Computed values

Q: What does hybrid DFT (HSE06) give for CaLi2N6Na2Si2Sr2 (space group Cm, #8)?
A: The calculated band gap is 3.08 eV.